DFT results

According to PBEsol, antisite mixing between the sublattices of TiAl3 [I4/mmm, no. 139] (D0₂₂, LRO parameter 0.75 on a scale from 0 (random) to 1 (ordered), ferromagnetic initial moments) (remark: relaxed without spin) has a root-mean-square displacement of atoms from their ideal lattice positions of 0.06 Å and a largest principal strain against the equal-volume perfect lattice in any cell, good to 2 points of 2.8 %. According to PBEsol, randomly distributed Sn_Si substitutional defects in NiSi [Pnma, no. 62] (6% of Si sites, equivalent to 3.1 per 100 total lattice sites) has a root-mean-square displacement of atoms from their ideal lattice positions of 0.08 Å and a largest principal strain against the equal-volume perfect lattice in any cell, good to 2 points of 0.9 %. At the PBEsol level, antisite mixing between the sublattices of AlY [Cmcm, no. 63] (LRO parameter 0.75, ordered = 1, random = 0) (remark: even the perfect host changes shape in PBEsol, so it may not keep this structure; the lattice partly rebuilt itself on relaxing; a cell changed shape, which a film might not allow) shows a root-mean-square displacement of atoms from their ideal lattice positions of 0.66 Å and a largest principal strain against the equal-volume perfect lattice in any cell, good to 2 points of 14.1 %. According to PBEsol, randomly placed Hf atoms on Al sites in NiAl [Pm-3m] (2.8 per 100 lattice sites, or 6% of the Al sites) has a root-mean-square displacement of atoms from their ideal lattice positions of 0.05 Å and a largest principal strain against the equal-volume perfect lattice in any cell, good to 2 points of 0.6 %. At the PBEsol level, randomly placed I atoms on Ru sites in Ru [P63/mmc] (3.1 per 100 lattice sites) shows a root-mean-square displacement of atoms from their ideal lattice positions of 0.06 Å and a largest principal strain against the equal-volume perfect lattice in any cell, good to 2 points of 0.2 %. At the PBEsol level, antisite disorder in Ru2Al3 [I4/mmm] (long-range order parameter 0.75, where 1 is ordered and 0 random, begun with parallel moments) (remark: relaxed without spin) shows a root-mean-square displacement of atoms from their ideal lattice positions of 0.18 Å and a largest principal strain against the equal-volume perfect lattice in any cell, good to 2 points of 2.4 %. According to PBEsol, randomly distributed Ge_Al substitutional defects in Al [Fm-3m, no. 225] (12.0 for every 100 atomic sites of the perfect crystal) has a root-mean-square displacement of atoms from their ideal lattice positions of 0.04 Å and a largest principal strain against the equal-volume perfect lattice in any cell, good to 2 points of 1.5 %. According to PBEsol, oxygen atoms inserted at random interstitial positions in CoSi [P213, no. 198] (c = 6.2/100 per lattice site, FM starting guess) has a root-mean-square displacement of atoms from their ideal lattice positions of 0.19 Å, a largest principal strain against the equal-volume perfect lattice in any cell, good to 2 points of 0.9 %, a mean coordination number (CN) of an interstitial with Si atoms of 2 and a mean coordination number (CN) of an interstitial with Co atoms of 2. According to PBEsol, randomly placed F atoms on C sites in WC [P-6m2] (11.8 per 100 lattice sites, or 24% of the C sites) (remark: many defects may have changed form on relaxing) has a root-mean-square displacement of atoms from their ideal lattice positions of 0.30 Å and a largest principal strain against the equal-volume perfect lattice in any cell, good to 2 points of 2.6 %. At the PBEsol level, randomly placed F atoms on Mo sites in Mo [Im-3m] (3.0 per 100 lattice sites) (remark: many defects may have changed form on relaxing) shows a root-mean-square displacement of atoms from their ideal lattice positions of 0.18 Å and a largest principal strain against the equal-volume perfect lattice in any cell, good to 2 points of 0.1 %.